First-principles data

crystal  space group  case  functional  remark  result
gas-phase dissociative ionization e⁻ + CH2(SiMe3)2 → (CH3)3SiCHSi(CH3)3⁺ (rearranged) + H + 2 e⁻  -  parent molecule: bis(trimethylsilyl)methane  B2GP-PLYP-D3(BJ)//ωB97X-D3(BJ)  not checked against measurements  thermodynamic threshold energy at 0 K 10.18 eV
amorphous gallium-zinc oxide (5:1 Ga:Zn)  -  O atom (neighbours Ga at 1.77 Å (which has 4 O), Ga at 1.79 Å (5 O)), defect-free quenched configuration #1  r²SCAN  not checked against measurements; a learned potential made the glass  ΔEB(O 1s, initial state) with respect to the pristine-film O average -1.07 eV
α-Al2O3(0001) following HCl adsorption on the bare surface to θ = 2.9 nm⁻²  -  removal of one surface atom as AlCl3(g), surface area of 1.37 nm² per cell  HSE06//r2SCAN+rVV10  not checked against measurements; an upper bound  removal energy of the most easily removed site found, with surface species providing any ligands 6.53 eV
WOBr⁻ + Br dissociation channel of electron attachment to an isolated WOBr2 molecule  -  -  ωB97M-V//ωB97X-D3(BJ)  not checked against measurements; a ground state's spin is unsure  thermodynamic threshold energy at 0 K 2.00 eV
OH-terminated amorphous HfO2 (6.7 OH nm⁻²)  -  reaction C5H13O3Si* + H2 → C5H14O3Si + H* at a full inhibitor layer of trimethoxy(propyl)silane (bound by Si(nPr)(OMe)3 + H* → SiC5H13O2* + CH4O; 2.5 per nm²), A = 1.19 nm² per cell  HSE06-D3(BJ)//r2SCAN+rVV10  r2SCAN+rVV10 missed its lab check on layers' densities and losses; one patch of a glass that a learned potential made; the reference surface relaxed to a lower form  final-state energy with products adsorbed, relative to reactants at infinite separation 1.46 eV; reaction energy including product desorption, relative to the separated reactants 2.59 eV; desorption energy E_des of the gas-phase product 1.13 eV
Ta  Im-3m  interstitial Cl, under 1 bar of Cl2, if no compound forms  RPBE on rescaled r2SCAN geometries  not checked against measurements  common logarithm of the equilibrium Cl-to-host atom ratio in solid solution at 100 °C -33.7; common logarithm of the equilibrium Cl-to-host atom ratio in solid solution at 400 °C -20.7; common logarithm of the equilibrium Cl-to-host atom ratio in solid solution at 800 °C -14.6
second intermediate in the aqueous oxidation of the In-N bond of In(OH)2(H2O)-NH2 (a cluster model of InN) by Br2  -  3 further explicit waters, etchant at 1 mol/L, multistep oxidation; at this point: with the bond whole and no new group other than water on the metal after the oxidant has split  B3LYP-D4/C-PCM  -  r(In–N_leaving) 2.342 Å
the third transition state in the aqueous cleavage of the Si-Si bond of Si(SiH3)F2-SiH3 (a cluster model of silicon) by HF2⁻  -  3 further explicit waters, etchant at 1 mol/L, associative path; at this point: Si-Si breaks  B3LYP-D4/C-PCM  -  internuclear distance of the scissile Si–Si bond to the leaving group 3.509 Å; imaginary-mode frequency νi (magnitude) 58 1/cm
gas-phase abstraction pathway from MoO2I2 + CH3 to MoO2I + CH3I  -  -  transition-state theory with Eckart tunneling on PBE0-D3(BJ)//ωB97X-D3(BJ)  not checked against measurements; part of the path wasn't followed, so the barrier may be higher  log10 rate constant (cm3 molecule-1 s-1, 100 °C, high-P limit) -15.1; log10 rate constant (cm3 molecule-1 s-1, 200 °C, high-P limit) -13.9; log10 rate constant (cm3 molecule-1 s-1, 300 °C, high-P limit) -13.5; log10 rate constant (cm3 molecule-1 s-1, 400 °C, high-P limit) -13.3
ZnInGaO4  R3m  Ti on In's site  r²SCAN  -  unpaired electron number in the q = +1 state 0.0; unpaired electron number in the q = 0 state 1
decomposition of MoN(PF3)* to Mo(PF3)* + N* on the Mo/N-terminated (001) surface of β-Mo2N  -  -  RPBE//rev-vdW-DF2  -  activation energy (Ea) relative to the adsorbed reactant state 1.03 eV
gaseous Mo(PhEt)2⁺  -  doublet, cation of: bis(ethylbenzene)molybdenum  ωB97X-D3(BJ)  -  net atomic charge of molybdenum in the Hirshfeld scheme 0.43 e; Hirshfeld charge on each ethylbenzene ligand 0.29 e; integrated spin density on the Mo atom (Hirshfeld partitioning) 0.85; Hirshfeld spin population on each ethylbenzene ligand 0.08
initially bare Cu(110), after adsorbing 16.7 F per nm²  -  0.72 nm² cell  r2SCAN+rVV10  a rebuilt layer, which a real surface needn't reach  mean Bader charge before the modification, lifted surface Cu bonded to 5 F of the added atoms 0.00 e; average Bader charge after modification on lifted surface Cu bonded to 5 added F 1.39 e; Cu–Cu distance prior to modification, averaged over the intact back bonds of a lifted surface Cu that ends up bound to 5 added F 2.518 Å; post-modification mean bond distance of intact back bonds to Cu for lifted surface Cu coordinated by 5 added F 3.069 Å
the gas-phase dissociative electron attachment e⁻ + WOF4(OMe2) → WF4(OMe2)⁻ (as loosely held pieces) + O  -  -  B2GP-PLYP-D3(BJ)//ωB97X-D3(BJ)  not checked against measurements  thermodynamic threshold energy at 0 K 6.09 eV
otherwise H-passivated Si(001)-(2×1) surface  -  band of the antisymmetric Si-H stretch of SiH3 bonded to Ge (2 modes per cell) at the reacting site after the step SiH4(g) → SiH3* + H* (at the two atoms of one dimer (bare Si and bare Ge)), in-plane cell area of 2.4 nm²  r2SCAN+rVV10  the product may have lower forms  intensity-weighted mean harmonic frequency 2216 1/cm; anharmonic wavenumber estimated from a Morse potential 2139 1/cm; harmonic wavenumber with deuterium substituted for hydrogen 1601 1/cm
bare TiSi2 (001) substrate (C54 phase)  -  O atom (bonded to C, and to Si and Ti of the surface) of intact adsorbed acetone, adsorption density 0.64 nm⁻²  RPBE ΔSCF on r2SCAN+rVV10 geometries  its lab check passed, but had no case like this; the thin slab distorts; the surface is metastable, as it has a lower form  O 1s core-level binding energy (CLBE, Fermi-level reference, aligned to one measured peak) 531.71 eV
amorphous gallium-zinc oxide (1:1 Ga:Zn)  -  Zn atom (bonded to 3 O and 1 H; to 4 O without the defect; 1.75 Å from the defect) at an O vacancy holding one H (charge +1; as H on metal; the missing O was bonded to 2 Ga and 2 Zn; nearest metals Zn at 1.6 Å, Zn at 1.9 Å, Ga at 3.1 Å, Zn at 3.1 Å and Ga at 3.2 Å)  r²SCAN  such values missed their lab check; a learned potential made the glass; includes a lasting rearrangement of the glass  electric quadrupole interaction constant C_Q(⁶⁷Zn) 8.4 MHz; quadrupolar asymmetry parameter ηQ 0.87
amorphous oxide with a metal composition of In:Ga:Zn = 1:3:2  -  O atom (of those within 4 Å) whose 1s level changes most at an O vacancy (charge 0)  r²SCAN  such values missed their lab check; a learned potential made the glass  mean absolute nuclear quadrupole coupling constant C_Q of oxygen-17 across the 3 sites bonded to 1 indium and 2 gallium neighbours 5.86 MHz; size of the quadrupole coupling C_Q of ¹⁷O (mean over the 3 sites where it's bonded to 1 In, 2 Ga and 1 Zn) 2.49 MHz
amorphous Si3N4 surface with 4.3 NH2 nm⁻² and 4.3 NH nm⁻²  -  reaction N-H* + HfCl4 → N-HfCl3* + HCl at a full inhibitor layer of acetic acid (bound by AcOH + NH2* → C2H3O2* + NH3; 4.3 per nm²), less one molecule per cell,, A = 1.16 nm², P = 10 Pa  transition-state theory on ωB97M-V//r2SCAN+rVV10  not checked against measurements; its edge-sharing tetrahedra may be unusually reactive; one patch of a glass that a learned potential made; the slab has a lower form; with estimated vibrations  common logarithm of the net per-site reaction rate in s⁻¹ at 150 °C, competition from other reactions ignored -6.3; common logarithm of the net per-site reaction rate in s⁻¹ at 250 °C, competition from other reactions ignored -2.6; common logarithm of the net per-site reaction rate in s⁻¹ at 350 °C, competition from other reactions ignored 0.0
Ta(CH3)3Cl2(g) + 3 Al(CH3)3(g) → Al3Ta(s) + 5 C2H6(g) + 2 CH3Cl(g)  -  -  CCSD(T) with measured sublimation enthalpies and rev-vdW-DF2's formation energy of the solid  -  reaction enthalpy at 298 K -2.36 eV
O vacancy with added SH near the interface of amorphous HfO2 on amorphous In2O3  -  a-In2O3 side of interface 1, d = 0.6 Å  HSE  one site in one model; the passivant doesn't stay bonded at the defect  net magnetic moment (spin only) in charge state +3 0.00 μB
CH3CHCHC(CH3)O adsorbed on CoSi2(110) exposing both Co and Si atoms  -  -  rev-vdW-DF2  this method missed its lab check on binding energies  ΔG_ads (harmonic approximation, 200 °C, 10 Pa) -0.64 eV; ΔG_ads (harmonic approximation, 300 °C, 10 Pa) -0.32 eV; ΔG_ads (harmonic approximation, 400 °C, 10 Pa) -0.01 eV
atomic O adsorbed on hydroxylated monoclinic ZrO2(-111), with 2.3 terminal OH, 2.3 bridging OH and 2.3 H2O per nm²  -  coverage 0.75 per nm²  r2SCAN+rVV10  not checked against measurements  electronic adsorption energy ΔE_ads, exothermic negative -2.60 eV; binding energy relative to ½ O2 (negative = more stable than ½ O2) 0.23 eV
0.5 ML O(3-fold hollow)/Mo(110)-(2×1)  -  surface Mo atom (bonded to 2 O and 10 Mo, and to C of the adsorbate; 1.0 Å below the adsorbate-free surface's top heavy atom) beside reacted GaEt3 (split into C4H10Ga (on O) and C2H5 (on Mo)), adsorption density 0.89 nm⁻²  r2SCAN ΔSCF on r2SCAN+rVV10 geometries  its lab check passed, but had no case like this; other products may be lower  Mo 3d5/2 core-level binding energy (CLBE, Fermi-level reference, aligned to one measured peak) 228.37 eV; Mo 3d5/2 binding energy shift relative to the substrate peak 0.47 eV; Mo 3d5/2 BE shift from the substrate line (initial-state part only) 0.56 eV; final-state (screening) contribution to the Mo 3d5/2 binding energy shift from the substrate line -0.09 eV